formula & space group & theory & result \\
\hline
PbCl2-type stannous chloride & - & r²SCAN+rVV10 & bulk-to-shear modulus ratio 2.12; longitudinal elastic wave velocity (v_l) 2.91 km/s; transverse acoustic velocity 1.57 km/s; Debye sound velocity v_D 1.75 km/s; Debye temp. 175 K; minimum lattice thermal conductivity κ_min 0.38 W m-1 K-1 \\
Al11Zr4Ge & Pmmm, orthorhombic & r²SCAN & electric field gradient V_zz at Ge 9.48 ×10²¹ V/m²; asymmetry parameter of the electric field gradient at Ge 0.02; magnitude of the Ge quadrupole coupling constant 44.9 MHz; Ge NQR frequency ν_NQR (highest line) 7.49 MHz \\
Zn2PtZr & F-43m, cubic & r²SCAN & shear modulus 27.1 GPa; elastic modulus 76.6 GPa; Poisson's ratio ν 0.41; density ρ 10.7 g/cm³; bulk modulus −V(∂P/∂V) 150 GPa; A^U 4.0 \\
Cu2NiMg8 & C2/m, monoclinic & r²SCAN & unscreened free-electron (Drude) plasma energy 6.05 eV; smallest principal Drude plasma energy ħω_p 5.29 eV; ħω of the lowest plasmon 11.76 eV; plasmonic figure of merit −ε′/ε″ at 633 nm 1.1; total solar absorptance of an opaque surface 21 %; visible light transmittance of a 10 nm film 21 % \\
GaZnCu2La & I-4m2, tetragonal & r²SCAN & unscreened plasma frequency 4.77 eV; square root of the mean-square Fermi velocity 4.48 ×10⁵ m/s; resistivity–mean free path product (ρλ) 11.1 ×10⁻¹⁶ Ω m²; lowest Drude plasma frequency 3.91 eV; maximum plasma frequency 5.15 eV; resistivity–mean free path product along the best axis 9.47 ×10⁻¹⁶ Ω m² \\
Sn4Mg7Ca3 & C2/m, monoclinic & r²SCAN & atomic volume 25.8 Å3/atom \\
SnZnAg2 & P4/mmm, tetragonal & r²SCAN & Sn 5p electron count per atom (filled states) 3.4; occupied Sn 5p band center relative to the Fermi level -3.47 eV \\
CuCaAsO4 & Imma, orthorhombic & r²SCAN shifted to the HSE06 gap & n (E ∥ a, λ = 589 nm) 2.05; refractive index along the b axis at 589 nm 1.99; n (E ∥ c, λ = 589 nm) 1.90 \\
NaCmMo2O8 & I-4 & r²SCAN & Cm spin moment magnitude (with SOC) 6.32 μB \\
Ta2Hf & P63/mmc, hexagonal & r²SCAN & avg. Bader charge (Hf) 1.23 e; avg. Bader charge (Ta) -0.61 e \\
Ba2Cu15Zn2 & R-3m & r²SCAN & unscreened plasma frequency 3.89 eV; square root of the mean-square Fermi velocity 5.08 ×10⁵ m/s; resistivity–mean free path product (ρλ) 17.9 ×10⁻¹⁶ Ω m²; lowest Drude plasma frequency 3.51 eV; maximum plasma frequency 4.57 eV; resistivity–mean free path product along the best axis 13.4 ×10⁻¹⁶ Ω m² \\
Pd3MgLi2O8 & R-3m, rhombohedral & r²SCAN + spin-orbit coupling & energy separation of the spin-split valence bands 0.00 meV; valence-band spin-splitting coefficient α 0.00 eV Å; spin splitting of the conduction band 0.00 meV; conduction-band spin-splitting coefficient α 0.00 eV Å \\